{"formula": "a free-standing (100) film of 6 cation layers cut from non-polar orthorhombic (Pbcn) Hf0.5Zr0.5O2", "case": "indexed on a 4.9 × 5.7 × 5.2 Å cell, Hf and Zr in alternate planes, with 1 × (O replaced by NH) on each face per 30 Å² cell", "xc": "r2SCAN+rVV10", "remark": "not checked against measurements; the bare film is only metastable; it may have no barrier to the lower form; sensitive to the arrangement of H; only metastable", "IP − IP_bare (each from the bulk valence band edge and averaged over both faces) [eV]": -1.13}
{"formula": "free-standing HfO2 slab (parent phase: polar orthorhombic Pca21, orientation: (011), cation layers: 8)", "case": "ε_biaxial = +1.5%, 1 OH⁻(ads) on P+ and 1 H⁺(ads) on P− per cell of area 38 Å², polar axis ∥ [001]", "xc": "r2SCAN+rVV10", "remark": "not checked against measurements; the bare film is only metastable; sensitive to the arrangement of H", "IP − IP_bare (each from the bulk valence band edge and averaged over both faces) [eV]": 0.48}